bare Ru(0001) surface versus an amorphous Si₃N₄ surface with 4.3 NH₂ per nm² and 4.3 NH per nm², initial uptake of tricarbonyl(2,3-dimethylbutadiene)ruthenium after the inhibitor bis(dimethylamino)dimethylsilane (100 Pa; a full layer wherever it stays), precursor at 10 Pa / transition-state theory on optB88-vdW//r2SCAN+rVV10 (no better than guessing on published processes) (remark: r2SCAN+rVV10 missed its lab check on sticking probabilities; first steps on ideal surfaces, not a film's selectivity; one patch of a glass that a learned potential made; the slab has a lower form; this approach missed its lab check on selectivity; uptake on Ru(0001) may be too high) / log10[uptake rate on Ru(0001) / uptake rate on Si₃N₄] at 150 °C -1.2 / log10[uptake rate on Ru(0001) / uptake rate on Si₃N₄] at 250 °C -1.4 / log10[uptake rate on Ru(0001) / uptake rate on Si₃N₄] at 350 °C -1.5